First-principles data

| crystal | space group | case | method | electron affinity (EA) [eV] |
|---|---|---|---|---|
| orthorhombic AgSbS | Pnma, no. 62 | (1 0 0) surface plane, film thickness 6.2 Å | mBEEF | 4.38 |
| trigonal CaZn2Bi2 | P-3m1, no. 164 | (10-11) surface plane, film thickness 10.4 Å | DFT (LDA) | 3.98 |